Calculations on S on As's site in zinc-blende GaAs (space group F-43m) with HSE06 + a hydrogenic model with r2SCAN's band mass (remark: spin-orbit coupling matters here, and is left out; this method missed its lab check) yield an ε(+/0) − E_v of 1.36 eV and an E_c − ε(+/0) of 0.00 eV. In experiments on GaAs (F-43m), the defect level below the conduction band is 6.1 meV (for S, donor, As site) and the defect level below the conduction band is 6 meV (for S, donor).
With r2SCAN+rVV10, we obtain for an interstitial W atom inside a free-standing 2H-WSe2 monolayer at +2% biaxial strain (remark: the same atoms are lower as another defect; such values missed their lab check) an ε(+/0) − E_v of 0.37 eV, an E_c − ε(+/0) of 1.08 eV, an ε(+1/0) vs. vacuum of -5.07 eV, an ε(0/−) − E_v of 1.56 eV, an E_c − ε(0/−) of -0.11 eV and an ε(0/-1) vs. vacuum of -3.88 eV.